First-principles data

RPBE//rev-vdW-DF2 predicts that the reaction Ru(cymene)(tmm)(g) + 2 (CH3)3CNH2(g) → Ru(s) + 10 C2H4(g) + 2 HCN(g) (cymene: p-cymene, tmm: trimethylenemethane) (remark: this method missed its lab check, putting depositions too far uphill) has an electronic reaction energy of 7.62 eV, a reaction free energy with each gas at 1 bar (200 °C) of -0.43 eV, a reaction free energy with each gas at 1 bar (300 °C) of -1.92 eV and a reaction free energy with each gas at 1 bar (400 °C) of -3.38 eV.

optB88-vdW//rev-vdW-DF2 gives the reaction 2 MoO2Cl2(g) + SiH(CH3)3(g) → Mo(s) + MoOCl2(g) + SiCl2(g) + 3 CO(g) + 5 H2(g) (remark: this method missed its lab check, putting depositions too far uphill) an electronic reaction energy of 9.42 eV, a reaction free energy with each gas at 1 bar (200 °C) of 3.88 eV, a reaction free energy with each gas at 1 bar (300 °C) of 2.93 eV and a reaction free energy with each gas at 1 bar (400 °C) of 1.98 eV.